First-principles data

Task: estimate the transition-state theory on r²SCAN+rVV10 result for the reaction [C4H9S]* + MoF6 → F* + [C4H9S]MoF5* at a full inhibitor layer of butanethiol (bound by BuSH → C4H9S* + ½ H2; 5.6 per nm²) on clean TiN(100) surface (1.78 nm² cell, gas at 10 Pa) (remark: not checked against measurements; from a constrained structure, not a true saddle; the reference layer relaxed to a lower form; the top may be a constrained point on the way into the layer; with estimated vibrations).
Answer: log10 of the reactive sticking coefficient at 400 °C -9.7

Task: estimate the transition-state theory with Eckart tunneling on ωB97M-V//ωB97X-D3(BJ) result for the gas-phase reaction Ti(N(CH3)2)4 + SiH(NH2)3 → TiH(N(CH3)2)3 + Si(NH2)3(N(CH3)2) (second reactant: a molecular model of a hydride on nitride; surface modeled: silicon nitride) (remark: not checked against measurements).
Answer: log10 of the reaction efficiency k/k_coll at 100 °C in the high-pressure limit -15.0, log10 of the reaction efficiency k/k_coll at 200 °C in the high-pressure limit -13.3, log10 of the reaction efficiency k/k_coll at 300 °C in the high-pressure limit -12.2 and log10 of the reaction efficiency k/k_coll at 400 °C in the high-pressure limit -11.4

Q: What does transition-state theory with Eckart tunneling on ωB97M-V//ωB97X-D3(BJ) give for the gas-phase reaction WF6 + cyclo[CH2SiH2CH2SiH2] → W(CH2SiH2CH2SiH2F)F5 (second reactant: a molecular model of a carbosilane ring of two Si; surface modeled: a low-k organosilicate) (remark: not checked against measurements)?
A: The log10 of the reaction efficiency k/k_coll at 100 °C in the high-pressure limit is -26.0, the log10 of the reaction efficiency k/k_coll at 200 °C in the high-pressure limit is -21.7, the log10 of the reaction efficiency k/k_coll at 300 °C in the high-pressure limit is -18.9 and the log10 of the reaction efficiency k/k_coll at 400 °C in the high-pressure limit is -16.9.

Q: What does transition-state theory on r²SCAN+rVV10 give for the reaction O-H* + MoCl5 → O-MoCl4* + HCl at a full inhibitor layer of bis(dimethylamino)dimethylsilane (bound by SiMe2(NMe2)2 + H* → SiC4H12N* + C2H7N; 3.1 per nm²), less one molecule per cell, on amorphous Ta2O5 with 4.7 OH per nm² (1.27 nm² cell, gas at 10 Pa) (remark: not checked against measurements; an unconfirmed saddle; one patch of a glass that a learned potential made; other bonds change too; the slab has a lower form; with estimated vibrations)?
A: The log10 of the reactive sticking coefficient at 400 °C is -0.4.

Task: estimate the transition-state theory with Eckart tunneling on ωB97M-V//ωB97X-D3(BJ) result for the gas-phase addition Nb((CH3)3CN)(N(CH3)2)3 + HCl → Nb((CH3)3CNH)(N(CH3)2)3Cl (remark: not checked against measurements; overstated, as the saddle lies below the reactants; may be far slower at low pressure).
Answer: log10 of the reaction efficiency k/k_coll at 100 °C in the high-pressure limit -0.1, log10 of the reaction efficiency k/k_coll at 200 °C in the high-pressure limit -0.7, log10 of the reaction efficiency k/k_coll at 300 °C in the high-pressure limit -1.2 and log10 of the reaction efficiency k/k_coll at 400 °C in the high-pressure limit -1.6

Q: What does transition-state theory on r²SCAN+rVV10 give for the reaction [C6H6N]* + Mo(NtBu)2(NMe2)2 → NMe2* + [C6H6N]Mo(NtBu)2(NMe2) (Mo(NtBu)2(NMe2)2 = bis(tert-butylimido)bis(dimethylamido)molybdenum) at a full inhibitor layer of aniline (bound by aniline + OH* → C6H6N* + H2O; 4.5 per nm²) on amorphous Al2O3 with 7.2 OH per nm² (1.11 nm² cell, gas at 10 Pa) (remark: not checked against measurements; a higher saddle may lie on the way; a surface atom is drawn up, over an unknown barrier; an inhibitor lifts off the surface, over an unknown barrier; from a constrained structure, not a true saddle; includes a rearrangement of the surface; one patch of a glass that a learned potential made; the slab has a lower form; the top may be a constrained point on the way into the layer; with estimated vibrations)?
A: The log10 of the reactive sticking coefficient at 250 °C is -36.7.

Q: What does transition-state theory with Eckart tunneling on ωB97M-V//ωB97X-D3(BJ) give for the gas-phase oxidative addition NbCp(CO)3 + H2 → NbH2Cp(CO)3 (remark: this method missed its lab check on rates; in ωB97M-V at 300 °C it's limited by collisions, so only an upper bound; overstated, as the saddle lies below the reactants; may be far slower at low pressure)?
A: The log10 of the reaction efficiency k/k_coll at 100 °C in the high-pressure limit is 0.0, the log10 of the reaction efficiency k/k_coll at 200 °C in the high-pressure limit is 0.0, the log10 of the reaction efficiency k/k_coll at 300 °C in the high-pressure limit is 0.0 and the log10 of the reaction efficiency k/k_coll at 400 °C in the high-pressure limit is 0.0.

Task: estimate the transition-state theory with Eckart tunneling on ωB97M-V//ωB97X-D3(BJ) result for gas-phase ligand exchange between MoO2Cl2 and AlH(CH3)2 to form MoH(O)2Cl and Al(CH3)2Cl (remark: not checked against measurements; in ωB97M-V at 300 °C it's limited by collisions, so only an upper bound; overstated, as the saddle lies below the reactants).
Answer: log10 of the reaction efficiency k/k_coll at 100 °C in the high-pressure limit 0.0, log10 of the reaction efficiency k/k_coll at 200 °C in the high-pressure limit 0.0, log10 of the reaction efficiency k/k_coll at 300 °C in the high-pressure limit 0.0 and log10 of the reaction efficiency k/k_coll at 400 °C in the high-pressure limit 0.0

Task: estimate the transition-state theory with Eckart tunneling on ωB97M-V//ωB97X-D3(BJ) result for the gas-phase reaction MoCl5 + Si(OOH)(OSiH3)3 → Mo(OOSi(OSiH3)3)Cl4 + HCl (second reactant: a molecular model of a hydroperoxide; surface modeled: silica) (remark: not checked against measurements; another of the model's groups binds in the highest saddle, which may lie too low).
Answer: log10 of the reaction efficiency k/k_coll at 100 °C in the high-pressure limit -8.6, log10 of the reaction efficiency k/k_coll at 200 °C in the high-pressure limit -8.5, log10 of the reaction efficiency k/k_coll at 300 °C in the high-pressure limit -8.4 and log10 of the reaction efficiency k/k_coll at 400 °C in the high-pressure limit -8.2

Task: estimate the transition-state theory on r²SCAN+rVV10 result for the reaction [C2H6N]* + AlMe3 → Me* + [C2H6N]AlMe2 (AlMe3 = trimethylaluminium) at a full inhibitor layer of bis(dimethylamino)dimethylsilane (bound by SiMe2(NMe2)2 → SiC4H12N* + C2H6N*; 1.3 per nm²) on clean W(110) (1.48 nm² cell, gas at 10 Pa) (remark: not checked against measurements; from a constrained structure, not a true saddle; with estimated vibrations).
Answer: log10 of the reactive sticking coefficient at 250 °C -0.1

Q: What does transition-state theory with Eckart tunneling on ωB97M-V//ωB97X-D3(BJ) give for the gas-phase abstraction MoH2Cp2 + O → MoHCp2 + OH (remark: not checked against measurements; in ωB97M-V at 300 °C it's limited by collisions, so only an upper bound; overstated, as the saddle lies below the reactants; the pair may be trapped as a complex)?
A: The log10 of the reaction efficiency k/k_coll at 100 °C in the high-pressure limit is 0.0, the log10 of the reaction efficiency k/k_coll at 200 °C in the high-pressure limit is 0.0, the log10 of the reaction efficiency k/k_coll at 300 °C in the high-pressure limit is 0.0 and the log10 of the reaction efficiency k/k_coll at 400 °C in the high-pressure limit is 0.0.

Q: What does transition-state theory with Eckart tunneling on ωB97M-V//ωB97X-D3(BJ) give for the homogeneous gas-phase silylation step NbCl5 + SiH2Cl2 → Nb(SiHCl2)Cl4 + HCl (remark: not checked against measurements)?
A: The log10 of the reaction efficiency k/k_coll at 100 °C in the high-pressure limit is -23.5, the log10 of the reaction efficiency k/k_coll at 200 °C in the high-pressure limit is -19.6, the log10 of the reaction efficiency k/k_coll at 300 °C in the high-pressure limit is -17.1 and the log10 of the reaction efficiency k/k_coll at 400 °C in the high-pressure limit is -15.3.

Q: What does transition-state theory on rev-vdW-DF2//r²SCAN+rVV10 give for the reaction N-H* + HfCl4 → N-HfCl3* + HCl at a full inhibitor layer of butylamine (bound by BuNH2 → C4H11N*; 1.7 per nm²) on amorphous Si3N4 with 4.3×10¹⁴ cm⁻² NH2 and 4.3×10¹⁴ cm⁻² NH (1.16 nm² cell, gas at 10 Pa) (remark: not checked against measurements; its edge-sharing tetrahedra may be unusually reactive; no saddle was found; one patch of a glass that a learned potential made; the products lie above the transition state; the slab has a lower form; with estimated vibrations)?
A: The log10 of the reactive sticking coefficient at 250 °C is 0.0.

Task: estimate the transition-state theory on rev-vdW-DF2//r²SCAN+rVV10 result for the reaction OH* + EtOH → OEt* + H2O (EtOH = ethanol) on monoclinic ZrO2(-111), hydroxylated (4.5 bridging OH per nm²) (1.33 nm² cell, gas at 10 Pa) (remark: this method missed its lab check on sticking probabilities; an upper limit; no saddle was found).
Answer: log10 of the reactive sticking coefficient at 250 °C -0.1

Task: estimate the transition-state theory on r²SCAN+rVV10 result for the reaction EtSH → C2H5S* + H* (EtSH = ethanethiol) on clean Mo(110) (1.12 nm² cell, gas at 10 Pa) (remark: this method missed its lab check on sticking probabilities; an upper limit; no saddle was found).
Answer: log10 of the reactive sticking coefficient at 250 °C 0.0

Task: estimate the transition-state theory with Eckart tunneling on ωB97M-V//ωB97X-D3(BJ) result for the gas-phase oxidative addition Ir(acac)(cod) + NH3 → IrH(acac)(NH2)(cod) (acac: acetylacetonate, cod: 1,5-cyclooctadiene) (remark: this method missed its lab check on rates; may be far slower at low pressure).
Answer: log10 of the reaction efficiency k/k_coll at 100 °C in the high-pressure limit -23.3, log10 of the reaction efficiency k/k_coll at 200 °C in the high-pressure limit -19.3, log10 of the reaction efficiency k/k_coll at 300 °C in the high-pressure limit -16.7 and log10 of the reaction efficiency k/k_coll at 400 °C in the high-pressure limit -14.8